Calculated properties

amorphous In-Ga-Zn oxide (In:Ga:Zn = 2:1:1), Zn atom (bonded to 4 O; 3.92 Å from the defect) at interstitial H (charge -1; as H on metal; nearest metals Ga at 1.6 Å, In at 2.1 Å, Ga at 2.9 Å, Ga at 3.3 Å and Ga at 3.7 Å) by DFT (r2SCAN) (remark: not checked against measurements; a learned potential made the glass; usually not the lowest form at this charge; includes a lasting rearrangement of the glass; without the cell's charged background, about 0.2 eV higher per unit of positive charge; with the core hole its sign may differ) → initial-state chemical shift of the Zn 1s binding energy from its mean in the defect-free film -0.12 eV, initial-state Zn 1s core-level shift (CLS) from the same atom's binding energy in the pristine structure 0.00 eV
wurtzite ZnO (space group P63mc), vacancy of Zn, charge +1, spin 3/2, about C3v symmetry, nucleus: O with 3 Zn at 2.00 to 2.01 Å, with the most spin, mean of 3 alike by hybrid DFT (HSE06) → a_iso(¹⁷O) -17.7 MHz, uniaxial hyperfine constant b of the oxygen-17 nucleus (A∥ = a + 2b) -41.2 MHz, oxygen-17 quadrupole coupling constant (QCC) -13.1 MHz, EFG asymmetry parameter η 0.00, integrated spin magnetization in the atom's Voronoi volume 0.845 electrons, PAW-sphere s spin population of the atom 0.013 electrons
amorphous Ga-Zn oxide (Ga:Zn = 2:1), Ga atom (bonded to 4 O; 3.87 Å from the defect) at interstitial H (charge -1; as a hydroxyl; nearest metals Ga at 2.5 Å, Ga at 2.5 Å, Zn at 2.9 Å, Ga at 3.0 Å and Ga at 3.2 Å) by HSE06 on r2SCAN geometries (remark: such values missed their lab check; a learned potential made the glass; metals trap two of the electrons, and in HSE06 such forms are almost never as stable as charge +1; includes a lasting rearrangement of the glass) → ⁷¹Ga quadrupole coupling C_Q (eQV_zz/h) 17.0 MHz
reaction MoO2(acac)2* → MoO2(CH3C(O)CHC(CH2)O)(acac)* + H* on Mo(321), acac: acetylacetonate by RPBE//rev-vdW-DF2 (remark: this method puts whole depositions too far uphill) → ΔrE for separately adsorbed species -0.97 eV
B₂H₆ on Si(100)-(2×1) bearing an OH–H pair on every dimer in the same-side (non-alternating) arrangement along the row, non-dissociative adsorption, θ = 0.85 nm⁻² by HSE06-D3//r2SCAN+rVV10 (remark: not checked against measurements) → electronic adsorption energy ΔE_ads, exothermic negative -0.29 eV
gas-phase reaction SiI3OH → SiI2OH + I by ωB97M-V//PBE0-D3(BJ) (remark: not checked against measurements) → molar enthalpy of reaction at 298 K 281.3 kJ mol⁻¹
polar orthorhombic HfO₂ (space group 29) with cation-site Sr at 3.12% and compensating O vacancies on 1.56% of the O sublattice, (111) film, equibiaxial strain 0%, one SQS realization (Hf₃₁SrO₆₃), lowest unconstrained path found for polarization switching in 32 f.u. by HSE06 on r2SCAN+rVV10 geometries (remark: not checked against measurements) → polarization switching barrier 48.0 meV per formula unit
an isolated pair of neutral Rb and Tc atoms, lowest electronic state found, head-on collision, by centre-of-mass energy by scalar-relativistic PBE0 (remark: not checked against measurements) → minimum internuclear distance at a collision energy of 1000 eV 0.649 Å, minimum internuclear distance at a collision energy of 3000 eV 0.4648 Å
amorphous In-Ga-Zn-O (In:Ga:Zn = 2:1:3), In atom (neighbours O at 2.06, 2.07, 2.08, 2.18 and 2.28 Å; nearest metal Ga at 3.27 Å; 4.31 Å from the defect) at an O vacancy (charge +1; the missing O was bonded to 2 In and 2 Zn; nearest metals Zn at 2.0 Å, In at 2.1 Å, In at 2.4 Å, Zn at 2.8 Å and In at 3.4 Å) by DFT (r2SCAN) (remark: a learned potential made the glass; it may ionize in a larger cell; this form is never the stable one in HSE06) → integrated s spin density within the atom's PAW sphere 0.004 electrons, p-electron spin moment of the atom within its PAW sphere 0.000 electrons, d-orbital spin population in the atom's PAW sphere 0.000 electrons
interstitial oxygen in low-density amorphous InGaZnO₄ (5.24 g/cm³), at a site where it rests at charge 0 as a peroxide ion, with O bonded to Ga at 1.87 Å, Zn at 2.11 Å, and O bonded to Ga at 1.91 Å, In at 2.54 Å by HISS (remark: a learned potential made the glass; not checked against measurements, and a related check on crystals missed; a single hole may be bound too weakly; one site in one model; a lower form of another sort isn't counted) → charge-state transition level (0/-1) under the CBM 1.15 eV, charge-state transition level (-1/-2) under the CBM 2.16 eV, charge-state transition level (0/-1) referenced to the VBM 2.07 eV, charge-state transition level (-1/-2) referenced to the VBM 1.06 eV
isolated neutral In–La diatomic system, for the lowest-energy unrestricted determinant found by scalar-relativistic CCSD(T) (remark: unlike r2SCAN's) → net unpaired electron count at an internuclear distance of 2.4 Å 0.00
atomic H adsorbed on α-cristobalite SiO2(101) with 4.9 OCH3 per nm², coverage 0.61 per nm², reacted: CH4 (with CH3 from the surface, unbound) by ωB97M-V//r2SCAN+rVV10 (remark: not checked against measurements; other products may be lower) → ΔE_ads, reactive, from the gas phase (exothermic < 0) -1.59 eV
interstitial F at the Σ11 (113)[1-10] symmetric tilt grain boundary in fluorite CoSi2, one solute atom per 0.94 nm² by DFT-PBEsol (remark: not checked against measurements; the fracture surfaces are metastable) → Rice-Wang strengthening energy per solute atom (positive = strengthening, negative = embrittling), solute left at its as-cleaved site -1.83 eV
reaction cyclo[C(CCH2)CCHCHCH]* → cyclo[CCCHCHCH]* + CH2C* on Ru/Si-terminated CsCl-type RuSi(110) by harmonic transition-state theory on RPBE//rev-vdW-DF2 → log10(k1/s⁻¹), forward step, T = 200 °C -2.7, log10(k1/s⁻¹), forward step, T = 300 °C 0.1, log10(k1/s⁻¹), forward step, T = 400 °C 2.1, log10 of the reverse rate coefficient in s⁻¹ per surface site at 300 °C, for unit coverages of the reacting species 6.0
bare Ir(111), O atom (bonded to H, and to 2 Ir of the surface) of intact adsorbed OH, coverage 0.98 per nm² by r2SCAN ΔSCF on r2SCAN+rVV10 geometries → BE(O 1s) relative to the Fermi edge with single-line experimental calibration 530.66 eV
B replacing Si at the (111) twin boundary in NiSi with the MnP structure, Si-site substitution at the loosest site, GB area per solute 1.14 nm² by DFT (r2SCAN) (remark: not checked against measurements) → energy of the segregated solute minus that of the solute on a substitutional site in bulk NiSi 0.03 eV
carbon (space group #227), Cl at a substitutional site, charge +1, spin 1, about C2v symmetry, nucleus: C with 4 C at 1.48 to 1.56 Å, 1.48 Å from the atom with the most spin, mean of 2 alike by PBEsol on HSE06 geometries → A_iso(¹³C) -2.26 MHz, axial component b of the carbon-13 hyperfine tensor (A∥ = a + 2b) -0.57 MHz, integrated spin magnetization in the atom's Voronoi volume 0.004 electrons
thermal Ru ALD on Ru(0001) using Ru(C₆H₆)(TMM) followed by HCOOH, doses: 10 Pa for 2 s then 100 Pa for 10 s, with 5 s purges, tmm: trimethylenemethane by a mean-field microkinetic model on r2SCAN+rVV10//rev-vdW-DF2 (worse than guessing on published processes) (remark: this model missed its lab check; the model has no sink for the precursor's carbon, so any that stays limits growth; no growth of Ru, with solid C favoured; that may be false, as this functional puts deposition too far uphill; not yet steady) → net Ru deposition per ALD cycle at 100 °C 0.00 atoms/nm²
wz-Al₀.₆₇Sc₀.₃₃N with O impurities on 12.5% of anion lattice sites, compensated by vacancies on 4.17% of cation lattice sites, fully relaxed Al₃₀Sc₁₆N₄₂O₆ supercell, one special quasi-random structure by DFT (r2SCAN) (remark: not checked against measurements) → a lattice parameter 3.273 Å, unit-cell parameter c 4.979 Å
a-InZnO (In:Zn = 1:1), In atom (bonded to 4 O at 1.99 to 2.21 Å), pristine, quenched model 1 by DFT (r2SCAN) (remark: such values missed their lab check, which had only other elements; a learned potential made the glass) → C_Q (e²qQ/h) of ¹¹⁵In -440 MHz, EFG asymmetry parameter η 0.19
amorphous In-Ga-Zn-O (In:Ga:Zn = 5:1:6), Zn atom (bonded to 4 O; 3.43 Å from the defect) at an O vacancy holding one H (charge -1; as H on metal; the missing O was bonded to 1 In, 1 Ga and 1 Zn; nearest metals Ga at 1.6 Å, In at 2.2 Å, Zn at 2.9 Å, In at 3.3 Å and In at 3.5 Å) by DFT (r2SCAN) (remark: such values missed their lab check; a learned potential made the glass; it may ionize in a larger cell; metals trap two of the electrons, and in HSE06 such forms are almost never as stable as charge +1) → C_Q (e²qQ/h) of ⁶⁷Zn 21.9 MHz, EFG asymmetry parameter η 0.78
the reaction Al(CH3)2F* → Al(CH3)2* + F* on Al-terminated RuAl(100) by harmonic transition-state theory on rev-vdW-DF2 (remark: this method missed its lab check on barriers) → log10(k1/s⁻¹), forward step, T = 200 °C 2.9, log10(k1/s⁻¹), forward step, T = 300 °C 4.7, log10(k1/s⁻¹), forward step, T = 400 °C 6.0, log10 of the reverse rate coefficient in s⁻¹ per surface site at 300 °C, for unit coverages of the reacting species 10.5, log₁₀ of the surface reaction probability per collision from the gas phase at 300 °C 0.0
amorphous In2O3, O atom (bonded to 4 In; 3.30 Å from the defect) at interstitial H (charge -1; as H on metal; nearest metals In at 1.9 Å, In at 2.0 Å, In at 2.8 Å, In at 2.8 Å and In at 3.1 Å) by HSE06 on r2SCAN geometries (remark: such values missed their lab check; a learned potential made the glass; usually not the lowest form at this charge; includes a lasting rearrangement of the glass) → ¹⁷O quadrupolar coupling constant C_Q -1.47 MHz
one Cl2 molecule on free-standing monolayer h-BN with a ten-atom hole (two fused rings) whose 8 rim atoms each carry one H, the relaxed defect's two sides differ, and one is called the upper by r2SCAN+rVV10 (remark: r2SCAN+rVV10 missed its lab check on the few such cases measured; bonds of the sheet break open; the molecule pulls one of the sheet's atoms from its place; HCl comes free of the sheet; one such state, which may not be the lowest) → energy relative to the free gas (dissociated) -2.71 eV